DFT-LDA run on monoclinic WIrO₄ [P2₁/c] finished: electronic DOS in a window of about ±0.4 eV centered on the Fermi energy = 0.481 states/eV per atom
GGA-PBE run on hexagonal SrPtAs [P6₃/mmc], point defect V(Sr)⁰, supercell size: 24 atoms finished: electronic DOS in a window of about ±0.4 eV centered on the Fermi energy = 0.657 states/eV per atom